{"compound": "freestanding (100)-oriented nonpolar Pbcn HfO2 thin film with a thickness of 4 cation layers", "system": "indexed with a = 4.9 Å, b = 5.7 Å, c = 5.2 Å, no adsorbates", "method": "r2SCAN+rVV10", "remark": "not checked against measurements", "γ_surf (mean of both faces) [J/m²]": 2.34, "total energy relative to the bulk m-phase (P21/c) [meV per cation]": 1205.6, "E(parent bulk) − E(monoclinic P21/c bulk) [meV per cation]": 120.4, "absolute vacuum-level difference between the two surfaces [eV]": 0.00}
{"compound": "silicon", "system": "N_i-N_i associate, charge 0, C2h symmetry, local vibrational mode: the 4th highest of 8, shared by the defect's N and N", "method": "DFT-r2SCAN", "vibrational frequency in the harmonic approximation [cm^-1]": 737, "harmonic vibrational wavenumber after double ¹⁴N → ¹⁵N substitution of the defect's two N atoms [cm^-1]": 720}